DFT results

- interstitial H near the SiO2/Si0.75Ge0.25(110) interface, with the Si0.75Ge0.25 strained to Si, on the a-SiO2 side, 1.3 Å from interface 1, bonds: 1 O at charge +1, 1 Si at charge -1: HISS (remark: one site in one model; its rebonding leaves an atom further out short of a bond; the same calculation in HSE06 missed its lab check) energy of the +1/-1 transition level relative to the valence-band edge of Si0.75Ge0.25 0.69 eV